Crystal & System & Theory & Remark & Internuclear distance of the nitrogen-hydrogen bond [angstrom] & Internuclear distance of the nitrogen-gallium bond [angstrom] & N–Ga bond length to the adsorbate [angstrom] & Minimum d(H···A) for hydrogen bonds donated to N [angstrom] \\
\hline
GaN(10-10), with one NH2 on each top Ga and one H on each top N & surface N atom (bonded to 2 H and Ga, and to Ga of the adsorbate; donating 2 H bonds to N; level with the adsorbate-free surface's top heavy atom) beside the adsorbed product of the step N-GaMe2* + NH3 → N-GaMe(NH2)* + CH4 (earlier: GaMe3 binds at N-H and loses Me as CH4), coverage 1.01 per nm² & r2SCAN+rVV10 & the product may have lower forms & 1.02 & 1.93 & 1.99 & 2.16 \\